PBEsol+U gives Ni on the Mo site in MgMoN2 (P6_3/mmc) (1 in every 8 substituted) a computed energy of the lowest unoccupied state relative to the highest occupied state of 0.000 eV.